{"formula": "wurtzite ZnO(10-10) fluorinated to 11.9 F/nm²", "case": "surface Zn atom (bonded to O and 2 F, and to N of the adsorbate; 0.2 Å below the adsorbate-free surface's top heavy atom) beside intact adsorbed SiMe2(NMe2)2, coverage 0.75 per nm²", "xc": "HSE06 ΔSCF on r2SCAN+rVV10 geometries", "remark": "its lab check passed, but had no case like this; the surface is metastable, as it has a lower form; its calibration, in a metal, may not carry over; a bond of the surface opens", "BE(Zn 2p3/2) relative to E_vac of the surface prior to adsorption (single-line experimental calibration) [eV]": 1028.06}
{"formula": "amorphous InGaZnO4 surface at a coverage of 6.9 OH per nm²", "case": "surface Zn atom (bonded to 4 O; 2.6 Å below the adsorbate-free surface's top heavy atom) beside the adsorbed product of the step O-H* + O-ZrCl3* → (O)2ZrCl2* + HCl (earlier: ZrCl4 binds at O-H and loses Cl as HCl), coverage 0.86 per nm²", "xc": "r2SCAN ΔSCF on r2SCAN+rVV10 geometries", "remark": "its lab check passed, but had no case like this; one small patch, and a learned potential made the glass; the surface is metastable, as it has a lower form; its calibration, in a metal, may not carry over; the product may have lower forms", "BE(Zn 2p3/2) relative to E_vac of the surface prior to adsorption (single-line experimental calibration) [eV]": 1026.03}
{"formula": "amorphous SiO2 surface at a coverage of 4.1 OH per nm²", "case": "Zn atom (bonded to 3 O of the surface) of the adsorbed product of the step O-H* + O-ZnMe* → (O)2Zn* + CH4 (earlier: ZnMe2 binds at O-H and loses Me as CH4), coverage 0.69 per nm²", "xc": "HSE06 ΔSCF on r2SCAN+rVV10 geometries", "remark": "its lab check passed, but had no case like this; one small patch, and a learned potential made the glass; the surface is metastable, as it has a lower form; its calibration, in a metal, may not carry over; the product may have lower forms", "BE(Zn 2p3/2) relative to E_vac of the surface prior to adsorption (single-line experimental calibration) [eV]": 1029.02}